formula; method; result
Cr(110)/As2S3(010) interface; r2SCAN+rVV10; "shortest film–substrate distance 2.24 Å; interface dipole barrier -1.19 eV"
Hf2S(0001)/Sr3SiO(010) interface; r2SCAN+rVV10; "shortest film–substrate distance 1.97 Å; interface dipole barrier 1.98 eV"
MgPd(100)/In2O3(100) interface; r2SCAN+rVV10; shortest film–substrate distance 1.93 Å
PdAs2(111)/CaTiSiO5(100) interface; r2SCAN+rVV10; "shortest film–substrate distance 2.20 Å; interface dipole barrier 0.36 eV"
P41212 Ti5Si4(001) on P-4m2 AlGaAs2(100) [zincblende (110)]; r2SCAN+rVV10; "shortest film–substrate distance 2.36 Å; interface dipole barrier -0.79 eV"
Pmmn RuB2(001) on P2/c GdTaO4(11-1); r2SCAN+rVV10; "shortest film–substrate distance 2.09 Å; interface dipole barrier -0.42 eV"
ZrW2(110)/ZnSnF6(01-12) interface; r2SCAN+rVV10; "shortest film–substrate distance 2.05 Å; interface dipole barrier -2.28 eV"
ScAl3(100)/AlSb(100) interface; r2SCAN+rVV10; "shortest film–substrate distance 2.73 Å; interface dipole barrier -0.85 eV"